Simulation summary

With MACE-MPA-0 (machine-learned potential), we obtain for Hf1 O6 Sn1 Zn2 (P2$_{1}$/c, monoclinic) an elastic Debye temperature of 488.0 K.
Calculations on Co6 Fe1 Ni2 (C2/m, monoclinic) with EAM (force field) yield an elastic Debye temperature of 400.8 K.
Calculations on Cd1 K2 P2 Rb2 (R$\bar{3}$m, rhombohedral) with PBEsol yield an elastic Debye temperature of 170.7 K.
Calculations on Ti1 Zn6 Zr5 (Cmmm, orthorhombic) with PBEsol yield an elastic Debye temperature of 339.9 K.